Computed values

Q: What does transition-state theory on rev-vdW-DF2//r2SCAN+rVV10 give for bis(cyclopentadienyl)ruthenium adsorbed on a full inhibitor layer of acetic acid (bound by AcOH + OH* → C2H3O2* + H2O; 3.4 per nm²) on amorphous SiO2 with 4.1 OH per nm² (1.45 nm² cell) (remark: not checked against measurements; one patch of a glass that a learned potential made; the slab has a lower form; with estimated vibrations)?
A: The activation energy for molecular desorption from the Arrhenius equation at 250 °C is 0.48 eV, the log10[k<sub>des</sub>,mol (s⁻¹)] at 150 °C is 10.6, the log10[k<sub>des</sub>,mol (s⁻¹)] at 250 °C is 11.7 and the log10[k<sub>des</sub>,mol (s⁻¹)] at 350 °C is 12.4.

Q: What does optB88-vdW//rev-vdW-DF2 give for the reaction cyclo[C(CHCH)CHCHCHCHCH]* + O* → cyclo[C(CHCH)CCHCHCHCH]* + OH* on Mo(321) (remark: not checked against measurements)?
A: The reaction energy relative to isolated adsorbed species, without coadsorbate interactions is 0.69 eV.